Computed values

compound, symmetry, case, functional, remark, result
monoclinic MgCdZn₂Se₂S₂, No. 5, -2.25% biaxial strain parallel to (001), LDA, -, mean atomic volume 22 Å3/atom
trigonal Nb₃Mo₃Al₂C₄, No. 156, -, LDA, doubtful: it includes the strain energy of another functional's geometry, formation enthalpy -0.3 eV/atom
MgY4Se7, Cm, -, r2SCAN, doubtful: this method may have relaxed the cell to another structure than the given one, softest optical mode frequency at q = 0 (negative if unstable) 23.03 1/cm; average high-frequency dielectric constant 7.174
hexagonal MgZr₃, No. 187, -, PBEsol, -, compression modulus 77 GPa
orthorhombic InGa₂Al₂N₅, No. 44, -, PET-MAD-S 1.6 (machine-learned potential), -, formation enthalpy -0.9 eV/atom
tetragonal ZnAlBO₄, No. 82, under an applied pressure of 12 GPa, HSE06, -, theoretical electronic band gap 6.5 eV
tetragonal FeNi₅Zn₂C₂, No. 139, -, PBEsol, -, aggregate compressional wave velocity VP 6.511 km/s; transverse wave speed cT in a polycrystalline solid 3.310 km/s; Debye temperature from elastic constants 508.6 K
orthorhombic TiPb, No. 63, -, HISS, -, softest optical mode frequency at q = 0 (negative if unstable) -39.41 1/cm
SnGeAs2, I-42d, -, HSE06, -, mean atomic volume 25 Å3/atom
LaNbS4, P2/c, -, PBEsol, -, theoretical Eg (direct) 1.021 eV
tetragonal HfRh₄Zn₂Si, No. 123, -, PBEsol, -, compression modulus 219 GPa
CaMgLa2, Pmm2, -, HSE06, -, compression modulus 22 GPa